Q: What does HSE06 on r2SCAN geometries give for an O atom (bonded to 2 In and 2 Zn at 2.03 to 2.15 Å) in a-InGaZnO4 obtained at a quenching rate of 270 K ps⁻¹ (defect-free, quenched sample 2) (remark: such values missed their lab check; a learned potential made the glass)?
A: The quadrupole coupling C_Q of ¹⁷O is 4.52 MHz.